With r²SCAN, we obtain for In4Al2N4AsP in Cm (uniaxial strain ε = +3% along [010]) a volume of 17 Å^3/atom. With r2SCAN+D3(BJ), we obtain for HfZrTi2Se8 in P3m1 (-1% biaxial strain in the (0001) plane) a density of electronic states g(E) within roughly 0.4 eV on either side of the Fermi level of 0.201 states/eV per atom, a total energy per atom referenced to zero strain of 2.347 meV per atom and a mean in-plane stress (negative in compression) of -1.438 GPa.